Calculated properties

GaLaO5Ti (C2/c) by r2SCAN → m*_DOS (electrons) 1.8 m0, effective density of states in the conduction band at 300 K 6.1e+19 cm^-3, splitting between the lowest and second-lowest conduction bands 0.04 eV, hole effective mass m_h* 2.4 m0, density of states effective mass of holes 4.7 m0, effective density of states at the valence band edge at 300 K 2.6e+20 cm^-3
GdO4Ru (P-1) by r2SCAN → m*_DOS (electrons) 1.9 m0, effective density of states in the conduction band at 300 K 6.8e+19 cm^-3, gap to the next-higher conduction band in the same spin channel 0.13 eV, energy of the opposite-spin conduction band minimum above the CBM 0.02 eV, hole effective mass m_h* 2.7 m0, density of states effective mass of holes 2.0 m0
Br4I3Nb3S (P3m1) by r²SCAN+rVV10 → m*_DOS (electrons) 4.2 m0, effective density of states in the conduction band at 300 K 2.2e+20 cm^-3, splitting between the lowest and second-lowest conduction bands 0.77 eV, hole effective mass m_h* 7.1 m0, density of states effective mass of holes 17 m0, effective density of states at the valence band edge at 300 K 1.7e+21 cm^-3
C4H3N2O3PZn (P21/c) by r²SCAN+rVV10 → m*_DOS (electrons) 19 m0, effective density of states in the conduction band at 300 K 2e+21 cm^-3, splitting between the lowest and second-lowest conduction bands 0.00 eV, hole effective mass m_h* 3.2 m0, density of states effective mass of holes 7.2 m0, effective density of states at the valence band edge at 300 K 4.8e+20 cm^-3
ordered Sr0.5Ca0.5Al2O4 (Imm2) by r2SCAN → m*_DOS (electrons) 0.42 m0, effective density of states in the conduction band at 300 K 6.9e+18 cm^-3, splitting between the lowest and second-lowest conduction bands 2.37 eV, hole effective mass m_h* 4.6 m0, density of states effective mass of holes 8.1 m0, effective density of states at the valence band edge at 300 K 5.8e+20 cm^-3
AlO5SrTa (C2/c) by r2SCAN → m*_DOS (electrons) 2.7 m0, effective density of states in the conduction band at 300 K 1.1e+20 cm^-3, splitting between the lowest and second-lowest conduction bands 0.02 eV, hole effective mass m_h* 2.8 m0, density of states effective mass of holes 4.6 m0, effective density of states at the valence band edge at 300 K 2.5e+20 cm^-3
CsF6PbRb (P312) by r2SCAN → m*_DOS (electrons) 1.4 m0, effective density of states in the conduction band at 300 K 4.1e+19 cm^-3, splitting between the lowest and second-lowest conduction bands 3.81 eV, hole effective mass m_h* 19 m0, density of states effective mass of holes 19 m0, effective density of states at the valence band edge at 300 K 2.1e+21 cm^-3
AuLaS2 (C2/m) by r²SCAN+rVV10 → m*_DOS (electrons) 0.64 m0, effective density of states in the conduction band at 300 K 1.3e+19 cm^-3, splitting between the lowest and second-lowest conduction bands 1.44 eV, hole effective mass m_h* 1.1 m0, density of states effective mass of holes 2.0 m0, effective density of states at the valence band edge at 300 K 7.2e+19 cm^-3
Al2Ba3S6 (C2/c) by r²SCAN+rVV10 → m*_DOS (electrons) 2.8 m0, effective density of states in the conduction band at 300 K 1.2e+20 cm^-3, splitting between the lowest and second-lowest conduction bands 0.08 eV, hole effective mass m_h* 1.9 m0, density of states effective mass of holes 2.0 m0, effective density of states at the valence band edge at 300 K 7.2e+19 cm^-3
Fe2MoO4 (C2/m) by r²SCAN+U → m*_DOS (electrons) 7.5 m0, effective density of states in the conduction band at 300 K 5.1e+20 cm^-3, gap to the next-higher conduction band in the same spin channel 0.00 eV, energy of the opposite-spin conduction band minimum above the CBM 1.31 eV, hole effective mass m_h* 5.8 m0, density of states effective mass of holes 6.9 m0
CrSe6Y3 (Pnnm) by r2SCAN → m*_DOS (electrons) 0.28 m0, effective density of states in the conduction band at 300 K 3.8e+18 cm^-3, gap to the next-higher conduction band in the same spin channel 0.23 eV, energy of the opposite-spin conduction band minimum above the CBM 0.24 eV, hole effective mass m_h* 0.55 m0, density of states effective mass of holes 0.47 m0
C2H9AgN2O2 (P2_1/c) by r²SCAN+rVV10 → m*_DOS (electrons) 0.83 m0, effective density of states in the conduction band at 300 K 1.9e+19 cm^-3, splitting between the lowest and second-lowest conduction bands 0.55 eV, hole effective mass m_h* 1.4 m0, density of states effective mass of holes 4.9 m0, effective density of states at the valence band edge at 300 K 2.7e+20 cm^-3
IrO6Ra2Zn (Fm-3m) by r2SCAN → m*_DOS (electrons) 1.7 m0, effective density of states in the conduction band at 300 K 5.3e+19 cm^-3, gap to the next-higher conduction band in the same spin channel 0.27 eV, hole effective mass m_h* 3.1 m0, density of states effective mass of holes 7.7 m0, effective density of states at the valence band edge at 300 K 5.4e+20 cm^-3
CaO8P2Ti (P-3m1) by r2SCAN → m*_DOS (electrons) 1.5 m0, effective density of states in the conduction band at 300 K 4.5e+19 cm^-3, splitting between the lowest and second-lowest conduction bands 0.30 eV, hole effective mass m_h* 6.9 m0, density of states effective mass of holes 7.4 m0, effective density of states at the valence band edge at 300 K 5e+20 cm^-3
AcIK2O6 (Fm-3m) by r2SCAN → m*_DOS (electrons) 1.1 m0, effective density of states in the conduction band at 300 K 2.9e+19 cm^-3, splitting between the lowest and second-lowest conduction bands 2.97 eV, hole effective mass m_h* 3.0 m0, density of states effective mass of holes 12 m0, effective density of states at the valence band edge at 300 K 1e+21 cm^-3
tetragonal Br6Rb2Te by r²SCAN+rVV10 → m*_DOS (electrons) 1.2 m0, effective density of states in the conduction band at 300 K 3.3e+19 cm^-3, splitting between the lowest and second-lowest conduction bands 0.94 eV, hole effective mass m_h* 1.7 m0, density of states effective mass of holes 4.8 m0, effective density of states at the valence band edge at 300 K 2.6e+20 cm^-3
Cu2F8Sn (C2/m) by r2SCAN → m*_DOS (electrons) 4.1 m0, effective density of states in the conduction band at 300 K 2e+20 cm^-3, gap to the next-higher conduction band in the same spin channel 0.03 eV, hole effective mass m_h* 2.6 m0, density of states effective mass of holes 5.4 m0, effective density of states at the valence band edge at 300 K 3.1e+20 cm^-3
S2SeTl (P1) by r²SCAN+rVV10 → m*_DOS (electrons) 0.66 m0, effective density of states in the conduction band at 300 K 1.3e+19 cm^-3, splitting between the lowest and second-lowest conduction bands 1.08 eV, hole effective mass m_h* 1.0 m0, density of states effective mass of holes 1.1 m0, effective density of states at the valence band edge at 300 K 3e+19 cm^-3
C13H22N2O2 (P-1) by r²SCAN+rVV10 → m*_DOS (electrons) 4.9 m0, effective density of states in the conduction band at 300 K 2.8e+20 cm^-3, splitting between the lowest and second-lowest conduction bands 0.32 eV, hole effective mass m_h* 7.8 m0, density of states effective mass of holes 11 m0, effective density of states at the valence band edge at 300 K 9.3e+20 cm^-3
K2PdPo2 (Immm) by r²SCAN+rVV10 → m*_DOS (electrons) 1.5 m0, effective density of states in the conduction band at 300 K 4.5e+19 cm^-3, splitting between the lowest and second-lowest conduction bands 2.79 eV, hole effective mass m_h* 0.40 m0, density of states effective mass of holes 1.8 m0, effective density of states at the valence band edge at 300 K 5.9e+19 cm^-3
AgCr4FeSe8 (F-43m) by r2SCAN → m*_DOS (electrons) 4.6 m0, effective density of states in the conduction band at 300 K 2.5e+20 cm^-3, gap to the next-higher conduction band in the same spin channel 0.00 eV, energy of the opposite-spin conduction band minimum above the CBM 0.96 eV, hole effective mass m_h* 0.62 m0, density of states effective mass of holes 1.0 m0
Ag2HfTeO6 (R3) by r2SCAN → m*_DOS (electrons) 0.37 m0, effective density of states in the conduction band at 300 K 5.6e+18 cm^-3, splitting between the lowest and second-lowest conduction bands 2.74 eV, hole effective mass m_h* 4.0 m0, density of states effective mass of holes 13 m0, effective density of states at the valence band edge at 300 K 1.2e+21 cm^-3
Tl2CrNpO8 (Cmmm) by r2SCAN → m*_DOS (electrons) 13 m0, effective density of states in the conduction band at 300 K 1.2e+21 cm^-3, gap to the next-higher conduction band in the same spin channel 0.31 eV, hole effective mass m_h* 3.3 m0, density of states effective mass of holes 3.1 m0, effective density of states at the valence band edge at 300 K 1.4e+20 cm^-3
Rb2BeF4 (Pnma) by r2SCAN → m*_DOS (electrons) 0.51 m0, effective density of states in the conduction band at 300 K 9.1e+18 cm^-3, splitting between the lowest and second-lowest conduction bands 1.45 eV, hole effective mass m_h* 22 m0, density of states effective mass of holes 18 m0, effective density of states at the valence band edge at 300 K 2e+21 cm^-3